Simulation summary

Crystal & Space group & Method & ρ × λ (worst axis) [×10⁻¹⁶ Ω m²] \\
\hline
SrPdIn2 & Cmcm & r²SCAN & 21.8 \\